Computed values

LDA gives platinum nickel silicide (PtNiSi) (F-43m) a lowest zone-center optical phonon frequency (negative if imaginary) of 193.4 cm^-1.
GFN1-xTB (tight binding) gives cobalt platinum silicide (Co3PtSi4) (R3) a lowest zone-center optical phonon frequency (negative if imaginary) of 92.55 cm^-1.
PET-OMat-S (machine-learned potential) predicts that Ta3Nb4Ru7 (P4mm) has a lowest zone-center optical phonon frequency (negative if imaginary) of 28.26 cm^-1.
PET-OMAD-S+D3(BJ) (machine-learned potential) gives Cd2AsCl (P3m1) a lowest zone-center optical phonon frequency (negative if imaginary) of 25.30 cm^-1.
PET-MAD-S 1.6 (machine-learned potential) predicts that intermetallic LaLiGa3 (I-4m2) has a lowest zone-center optical phonon frequency (negative if imaginary) of 71.40 cm^-1.
PET-OMat-S (machine-learned potential) gives NaLi2CuHfSe4 (P-42m) a lowest zone-center optical phonon frequency (negative if imaginary) of 61.64 cm^-1.
r2SCAN gives NaLuS2 (sodium lutetium sulfide) (R-3m) a lowest zone-center optical phonon frequency (negative if imaginary) of 122.6 cm^-1.
PBEsol+D3(BJ) predicts that LiAg3 (Pm-3m) has a lowest zone-center optical phonon frequency (negative if imaginary) of 124.3 cm^-1.
PBE+D3(BJ) gives zirconium platinum selenide (ZrPtSe4) (P2/m) a lowest zone-center optical phonon frequency (negative if imaginary) of -115.8 cm^-1.
r2SCAN predicts that Cr3Si-type V3As (+0.5% biaxial strain in the (110) plane) has a lowest zone-center optical phonon frequency (negative if imaginary) of 152.2 cm^-1.
PET-OMAD-S (machine-learned potential) predicts that L12 Pt3Sn (-2.25% biaxial strain in the (110) plane, other dimensions held) has a lowest zone-center optical phonon frequency (negative if imaginary) of 98.79 cm^-1.
SevenNet-0 (machine-learned potential) gives rock-salt ScN (Fm-3m) (+1.5% biaxial strain in the (001) plane) a lowest zone-center optical phonon frequency (negative if imaginary) of 190.8 cm^-1.